DFT results

Formula, Symmetry, Method, Electron mean free path at room temperature [nm]
ZrZnGa, Cmmm, "phonons alone in PBEsol, at 300 K", 7.3
NZr₂, P4₂/mnm, "phonons alone in PBEsol, at 300 K", 7.2
ThRh3, Pm-3m, "phonons alone in r2SCAN, at 300 K", 7.2
Hf₃N₄Na, R3̄m, "phonons alone in PBEsol, at 300 K", 2.4
LaCuAl4Ge2, R-3m, "phonons alone in PBEsol, at 300 K", 16.4
CaN₄Nb₂Sc, P3̄m1, "phonons alone in PBEsol, at 300 K", 3.8
IrLi₃Pd₂, P6̄m2, "phonons alone in PBEsol, at 300 K", 21.0
GeSc₂Te, R3̄m, "phonons alone in r2SCAN, at 300 K", 25.4
antiperovskite CInTi₃, -, "phonons alone in PBEsol, at 300 K", 4.2
Pd5PbSi, P4/mmm, "phonons alone in PBEsol, at 300 K", 27.3
TcTi₂W₃, P4/mmm, "phonons alone in PBEsol, at 300 K", 11.1
ordered PdCd₀.₅Zn₀.₅, I4/mmm, "phonons alone in PBEsol, at 300 K", 34.0